Computed values

| Formula | Symmetry | Functional | Result |
|---|---|---|---|
| orthorhombic Al1 B1 Nb1 | Cmcm | r2SCAN meta-GGA | net spin moment 0.00 μB/atom |
| EuSbO2I | Cmcm | r2SCAN meta-GGA | E_form -2.02 eV per atom |